First-principles data

Q: What does r²SCAN give for the (110) surface plane of rutile TiO$_2$ (P4$_2$/mnm, no. 136) (9.7 Å thick layer)?
A: The E$_{vac}$ − E$_{CBM}$ is 5.95 eV.
In experiments on TiO2 (rutile, P42/mnm), the electron affinity is 4 eV.

Task: estimate the HSE06 result for a two-dimensional crystal of HfSeTe (remark: doubtful).
Answer: E$_{vac}$ − E$_{CBM}$ 4.67 eV

Q: What does PBE give for a sheet of Ga6Te3SeS2 (remark: doubtful)?
A: The E$_{vac}$ − E$_{CBM}$ is 4.08 eV.

Task: estimate the PBE+D3 result for the (11$\bar{2}$0) surface plane of KHgAs (P6$_3$/mmc, no. 194) (4.5 Å thick layer).
Answer: E$_{vac}$ − E$_{CBM}$ 1.75 eV